First-principles data

Crystal & System & Method & Remark & Defect level (+1/0) above EV of a-In₂O₃ [eV] \\
\hline
an O vacancy with added 2 F near the interface of amorphous HfO2 on amorphous In2O3 & 6.5 Å into the amorphous In2O3 from interface 1 & HISS & one site in one model; the same calculation in HSE06 missed its lab check & 1.40 \\